Simulation summary

H-passivated Ge(100)-2×1 surface made up of H–Ge–Ge–H dimers, band of the antisymmetric N-C stretch of CH3 bonded to N (one mode per cell) at the reacting site after the step Ge-H* + SiMe3(NMe2) → Ge-NMe2* + SiHMe3, 1.3 nm² cell by PBEsol (remark: the product may have lower forms) -> harmonic wavenumber 1187 cm-1
OH-functionalized Si(111) surface with one group bonded to each top-layer Si, band of the Si-O stretch of OH bonded to Si (mixed with the bend of OH bonded to Si; motion of the slab's own bonds; 5 modes per cell) at the reacting site after the step O-H* + HfCl4 → O-HfCl3* + HCl, 1.2 nm² cell by rev-vdW-DF2 (remark: an idealized termination; the product may have lower forms) -> intensity-weighted mean harmonic frequency 788 cm-1
clean Rh(111), band of the antisymmetric deformation of CH3 bonded to two Rh (the higher in wavenumber of 2 such; one mode per cell) at the reacting site after the step OMe* → O* + CH3* (earlier: OMe is adsorbed alone), 1.0 nm² cell by PBEsol (remark: such values missed their lab check in r2SCAN+rVV10; the product may have lower forms) -> harmonic wavenumber 1385 cm-1
a-InGaZnO₄ surface at a coverage of 6.9 OH/nm², band of the O-H stretch of weakly hydrogen-bonded OH bonded to Ga (one mode per cell) at the reacting site before the step O-H* + WF6 → O-WF5* + HF, 1.2 nm² cell by PBEsol (remark: such values missed their lab check in r2SCAN+rVV10; one small patch, and a learned potential made the glass) -> harmonic wavenumber 3478 cm-1
alpha-cristobalite SiO₂ (101) surface carrying 4.9 × 10¹⁴ single silanols/cm², band of the bend of OH bonded to Mo and Si (one mode per cell) at the reacting site after the step O-MoOCl3* + H → O-MoOCl2* + HCl (earlier: MoOCl4 binds at O-H and loses Cl as HCl), 1.6 nm² cell by PBEsol (remark: such values missed their lab check in r2SCAN+rVV10; the product may have lower forms) -> harmonic wavenumber 1080 cm-1
GaP, Si-vacancy pair (Si_{Ga}–Vac_{Ga}), charge -2, Cs symmetry, local vibrational mode: the 3rd highest of 4 by RPBE at r2SCAN's lattice -> vibrational wavenumber in the harmonic approximation using a cell with 64 sites and a single k point 431 cm-1
hydroxylated α-Al2O3(0001), with 15.3 bridging OH per nm², band of the C-C stretch of CH3 bonded to C (mixed with the rock of CH3 bonded to C; one mode per cell) at the reacting site after the step O-H* + Ru(EtCp)2 → O-Ru(EtCp)* + EtCpH, 1.4 nm² cell by r2SCAN+rVV10 (remark: such values missed their lab check in r2SCAN+rVV10; the product may have lower forms) -> harmonic wavenumber 984 cm-1, harmonic wavenumber with deuterium substituted for hydrogen 761 cm-1
ferroelectric orthorhombic HfO₂, C-C pair (C_{O}–C_{O}), charge -2, at a 3-fold site of O and a 4-fold site of O, C1 symmetry, local vibrational mode: the highest of 2, mainly a stretch of C-C by r2SCAN (remark: its lab check passed, but had no case like this) -> harmonic wavenumber 987 cm-1, harmonic frequency with both ¹²C atoms of the defect replaced by ¹³C 949 cm-1
β-Si₃N₄(0001) with surface densities of 6.0 nm⁻² for NH₂ and 6.0 nm⁻² for NH, band of the symmetric N-H stretch of weakly hydrogen-bonded NH2 bonded to Si (one mode per cell) at the reacting site after the step N-H* + Si(nPr)(OMe)3 → N-Si(nPr)(OMe)2* + MeOH, 1.5 nm² cell by rev-vdW-DF2 (remark: such values missed their lab check in r2SCAN+rVV10; the product may have lower forms) -> harmonic wavenumber 3381 cm-1
otherwise clean Si0.25Ge0.75(001)-2×1, band of the bend of SiH bonded to two Ge and Si (the lower in wavenumber of 2 such; one mode per cell) at the reacting site before the step Cl* + H* → HCl(g) (at neighbouring atoms of two dimers in one row (Si-Cl and Si-H)), 2.5 nm² cell by PBEsol -> harmonic wavenumber 534 cm-1
InP, Mg-P pair (Mg_{In}–P_{In}), charge +1, Cs symmetry, local vibrational mode: the 10th highest of 12 found about its light atoms, in a phonon gap by r2SCAN (remark: its lab check passed, but had no case like this; further local modes may be missing) -> harmonic wavenumber 203 cm-1, harmonic frequency with ²⁶Mg replacing ²⁴Mg at the defect's Mg site 201 cm-1
(10-10) surface of AlN with one NH₂ group bonded to each outermost aluminum and one hydrogen atom to each outermost nitrogen, band of the antisymmetric Hf-N stretch of NH2 bonded to Hf (mixed with the torsion of NH2 bonded to Al; wag of NH2 bonded to Al; one mode per cell) at the reacting site after the step N-H* + N-Hf(NH2)3* → (N)2Hf(NH2)2* + NH3 (earlier: HfCl4 binds at N-H and loses Cl as HCl, then NH3 replaces the grafted group's Cl with NH2, releasing HCl (three times)), 0.9 nm² cell by PBEsol (remark: the product may have lower forms) -> harmonic wavenumber 581 cm-1
bare GaN(10-10), band of the antisymmetric Si-C stretch of CH3 bonded to Si (mixed with the rock of CH3 bonded to Si; the higher in wavenumber of 2 such; 2 modes per cell) at the reacting site after the step SiMe3(NMe2) → SiMe3* + NMe2*, 1.0 nm² cell by rev-vdW-DF2 (remark: the product may have lower forms) -> intensity-weighted mean harmonic frequency 667 cm-1
Ru(0001) with 0.25 ML of O in hcp hollows, (2×2), band of the C-H stretch of CH3 bonded to three Ru (the higher in wavenumber of 2 such; one mode per cell) at the reacting site after the step AlMe3 → AlMe2* + Me*, 1.0 nm² cell by rev-vdW-DF2 (remark: such values missed their lab check in r2SCAN+rVV10; the product may have lower forms) -> harmonic wavenumber 2920 cm-1
clean Ir(111), band of the symmetric N-C stretch of CH3 bonded to N (one mode per cell) at the reacting site before the step SiMe3* → SiMe2* + Me* (earlier: SiMe3(NMe2) dissociates at its bond to NMe2), 1.0 nm² cell by PBEsol (remark: such values missed their lab check in r2SCAN+rVV10) -> harmonic wavenumber 917 cm-1
clean β-Ga₂O₃(010) surface, band of the Hf-O stretch of O bonded to two Ga and Hf (mixed with the Ga-O stretch of O bonded to two Ga and Hf; skeletal bend at Ga bonded to five O; one mode per cell) at the reacting site after the step HfCl4 → HfCl3* + Cl*, 1.4 nm² cell by PBEsol (remark: such values missed their lab check in r2SCAN+rVV10; other bonds also changed, which the equation doesn't show; the product may have lower forms) -> harmonic wavenumber 641 cm-1